## water-solvated [Ba(OH)2(H2O)6] complex, SAPR-8, S = 0
B3LYP-D4/C-PCM with 12 explicit outer waters results
average number of hydrogen bonds donated to outer-sphere water molecules: 10.5
mean number of H-bonds accepted by the solute from the outer waters: 6

## a-Si3N4 (NH2 areal density = 4.3 nm⁻², NH areal density = 4.3 nm⁻²), etch step (*N)2(*NH)SiF + HCl(g) → (*N)2SiClF···*NH2 (HCl adding across the Si-N back bond (to *NH)), reacting Si with initial Si–F 1.61 Å and Si–N 1.70, 1.78 and 1.82 Å, 1.16 nm² supercell
r2SCAN+rVV10 results
remark: one patch of a glass that a learned potential made; one site of one small amorphous model; the surface is metastable, as it has a lower form
E_HOMO (slab, before reaction, vs. vacuum): -4.75 eV
position of the slab's lowest empty level prior to reaction, with the vacuum level set to zero: -0.89 eV